First-principles data

Compound  Space group  Case  Theory  Remark  Result
vacant oxygen site near the boundary between amorphous Al2O3 and the (-201) face of β-phase Ga2O3  -  0.8 Å into the β-Ga2O3 from interface 2, at a site bonded to 3 Ga  TASK  one site in one model; includes a wider rearrangement of the stack; the same calculation in HSE06 missed its lab check  (+2/0) charge-state transition level above the valence-band edge of β-Ga2O3 2.37 eV
free-standing (101) slab of tetragonal (P42/nmc) HfO2 with 5 cation layers  -  H2O adsorbed on both surfaces at 1 per 45 Å² each, indexed to lattice parameters 3.6, 3.6 and 5.2 Å  r²SCAN+rVV10  the same calculation in HSE06 missed its lab check; sensitive to the arrangement of H; the k-mesh can miss a band edge  ionisation energy from the bulk band edge (mean of both faces) 7.23 eV
ScAl3  Pm-3m  vacancy-mediated migration of In, on the Al sublattice, in a pair with one Al vacancy  RPBE on r²SCAN geometries  not checked against measurements  solute–vacancy binding energy (positive = attractive) 0.17 eV
tetragonal (P42/nmc) Hf0.5Zr0.5O2  -  clamped to the polar phase's (111) plane at +1% biaxial strain, in its own lowest orientation, one quasi-random Hf16Zr16O64 cell  HSE06 on r²SCAN+rVV10 geometries  the same calculation in r2SCAN+rVV10 missed its lab check  energy relative to the polar orthorhombic Pca2_1 film 52.8 meV per formula unit
N-for-O substitution in amorphous In-Zn oxide with 1 In to every 1 Zn  -  on a threefold-coordinated O site with In neighbors at 2.08, 2.12 and 2.15 Å in the pristine host  DFT (r2SCAN)  a learned potential made the glass; not checked against measurements, and a related check on crystals missed; a single hole may be bound too weakly; one site in one model; may include the glass's own relaxation  Ec − ε(0/-) 0.14 eV; acceptor ionization energy (0/-) 0.73 eV
hydroxylated α-Al2O3(0001), with 5.1 terminal OH and 5.1 bridging OH per nm²  -  reaction O-H* + HfCl4 → O-HfCl3* + HCl (first ligand exchange), 1.37 nm² supercell  HSE06-D3(BJ)//r²SCAN+rVV10  not checked against measurements; includes a rearrangement of the surface; other bonds change too  energy change on reactant adsorption (adsorbed minus separated) -2.13 eV
H-terminated Ge(100)-(2×1) (one H per dimer atom)  -  C atom (in C9H24HfN3; bonded to 3 H and N; one of 3 alike) of the adsorbed product of the step Ge-H* + Hf(NEtMe)4 → Ge-Hf(NEtMe)3* + HNEtMe, at a coverage of 0.78/nm²  HSE06 ΔSCF on r²SCAN+rVV10 geometries  its lab check passed, but had no case like this; the product may have lower forms  binding energy Eb of the carbon 1s level with respect to the vacuum level of the surface without adsorbates (calibrated to one measured line) 290.16 eV
dissociative electron ionisation of an isolated ZrCl4(NH3) molecule giving neutral ZrCl3(NH3), Cl⁺ and 2 outgoing electrons  -  -  ωB97M-V//ωB97X-D3(BJ)  not checked against measurements  0 K thermochemical threshold energy 17.72 eV
gaseous AlH(NMe2)  -  name: (dimethylamido)hydridoaluminium  r²SCAN-D4//ωB97X-D3(BJ)  not checked against measurements  IP_vert 7.65 eV; adiabatic ionization potential 6.83 eV; EA_vert 0.53 eV; adiabatic electron affinity 0.91 eV; vertical detachment energy of the anion 1.15 eV
wurtzite GaN  P63mc  interstitial O, charge -2, no free-carrier scattering, 1e20 defects/cm³, averaged over directions  PBEsol (partly with r²SCAN force constants) + T-matrix and Boltzmann transport  the same calculation in r2SCAN missed its lab check on dopants that give free carriers; the defect's scattering is probably a little low  κL (300 K, boundary MFP 20 nm) 14.9 W/m·K; κL (300 K, boundary MFP 100 nm) 30.0 W/m·K; κL (300 K, boundary MFP 1000 nm) 52.3 W/m·K
tetragonal rutile SnO2  -  Rh(Sn), μi = μi(pure element) for every species  hybrid DFT (HSE06)  a hybrid suits this metal reservoir poorly; not checked against measurements  defect formation energy with EF halfway between the VBM and CBM 3.16 eV; q minimizing the formation energy E_f(q) at EF = Eg/2 above the VBM 0.00 e; ΔEf(q = +1) with the Fermi energy at the VBM 2.19 eV; ΔEf(q = 0) with the Fermi energy at the VBM 3.16 eV; ΔEf(q = -1) with the Fermi energy at the VBM 5.34 eV
(101)-oriented α-cristobalite SiO2 with 4.9 single surface silanol groups per square nanometer  -  etch step (*O)2SiF2 + SF4(g) → (*O)SiF3 + *OSF3 (SF4 breaking the Si-O back bond; once the site has reacted with 1 HF), 1.63 nm² surface cell  r²SCAN+rVV10  -  Si–F distance of the newly created bond at the product geometry 1.57 Å; O–S distance of the newly created bond at the product geometry 1.72 Å
substitution step from [B(OH)4]⁻ to [B(H3SiO4)(OH)3]⁻ in water (H4SiO4 consumed, H2O released)  -  ligand, in any protonation state: silicate  ωB97M-V/SMD//B3LYP-D4 with 12 explicit outer waters  not checked against measurements, and ωB97M-V/SMD's mean absolute error on binding constants is 1.8 log units  decadic logarithm of Keq at 25 °C 1.2; standard reaction free energy ΔG° at 25 °C -6.9 kJ mol⁻¹
low-density a-InGaZnO4 model with ρ = 4.75 g·cm⁻³  -  O atom (bonded to 3 In at 2.07 to 2.16 Å), pristine, quenched model 8  HSE06 on r²SCAN geometries  such values missed their lab check; a learned potential made the glass  oxygen-17 quadrupolar coupling C_Q 4.23 MHz
the reaction Al(C2H5)(acac)* → Al(acac)* + C2H5* on Al-terminated θ-CuAl2(001)  -  acac: acetylacetonate  harmonic transition-state theory on r²SCAN+rVV10//rev-vdW-DF2  the same calculation in rev-vdW-DF2 missed its lab check on barriers; the surface itself rearranges  common logarithm of the rate constant of the back reaction in s⁻¹ per site, at 300 °C and unit coverages 8.9
CHNHC* dissociation to CNHC* + H* at the (111) surface of nickel  -  -  rev-vdW-DF2  not checked against measurements  reaction energy with each species adsorbed separately 0.19 eV
gas-phase ion-pair formation e⁻ + Ir(acac)(chd) → Ir(acac)⁻ + chd⁺ + e⁻  -  acac: acetylacetonato, chd: 1,3-cyclohexadiene  r²SCAN-D4//ωB97X-D3(BJ)  not checked against measurements; a ground state's spin is unsure  0 K thermochemical threshold energy 11.36 eV
F-for-O substitution in amorphous In-Zn oxide with 1 In to every 5 Zn  -  EF = CBM, chemical-potential references ½F2, ½O2  DFT (r2SCAN)  a learned potential made the glass; not checked against measurements; some of its traps are shallow in r2SCAN, and may ionise in a larger cell  standard deviation of the site-dependent formation energy for the charge state q = -1 0.47 eV
polar orthorhombic (Pca21) Hf0.5Zr0.5O2 with Ge on 3.12% of the cation sites  -  stress-free, one quasi-random Zr16Hf15GeO64 cell  r²SCAN+rVV10  -  ECN(O) 3.3; average bond distance of O to its bonded neighbors 2.125 Å
gas-phase EI fragmentation SbO(OH)2 + e⁻ → [Sb(OH)2]⁺ + O + 2e⁻  -  -  r²SCAN-D4//ωB97X-D3(BJ)  not checked against measurements  0 K thermochemical threshold energy 10.84 eV
GaN (wurtzite), B content 2.08% of cation sites  -  no applied stress, one SQS realization with cell contents Ga47BN48  hybrid DFT (HSE06)  this method missed its lab check  calculated band gap (counting any defect levels) 3.3 eV
amorphous phase of In-Ga-Zn-O with 5:1:3 cation stoichiometry  -  In atom (neighbours O at 2.01, 2.06, 2.23 and 2.25 Å; nearest metal Zn at 3.15 Å; 2.1 Å from the defect) at an O vacancy (charge +1; the missing O was bonded to 3 In and 1 Zn; nearest metals In at 1.9 Å, In at 2.1 Å, In at 2.7 Å, Zn at 2.7 Å and In at 3.6 Å)  HSE06 on r²SCAN geometries  not checked against measurements; a learned potential made the glass; it may ionize in a larger cell; this method's Ga and In couplings were 30 to 70% too small in two measured radicals; the isotropic part lacks core polarization; this form is never the stable one in HSE06  ¹¹⁵In isotropic hyperfine coupling constant 503 MHz; ¹¹⁵In hyperfine coupling tensor principal component (smallest in magnitude) 465 MHz; ¹¹⁵In hyperfine coupling tensor principal component (intermediate in magnitude) 470 MHz; A_max(¹¹⁵In) (hyperfine principal value of largest magnitude) 574 MHz
dissociation of gaseous Ir(O2CH) into Ir and O2CH  -  -  B2GP-PLYP-D3(BJ)//ωB97X-D3(BJ)  not checked against measurements; a ground state's spin is unsure  bond dissociation energy (BDE) at 0 K 3.27 eV
tetragonal (P42/nmc) HfO2 doped with 6.25 at.% Ce (cation basis)  -  in-plane cell vectors of the polar phase's (001) plane scaled by -2% biaxial strain, own orientation of lowest energy, one special quasi-random Hf30Ce2O64 cell  r²SCAN+rVV10  -  density 10.420 g cm⁻³; effective polar phonon frequency 162 cm^-1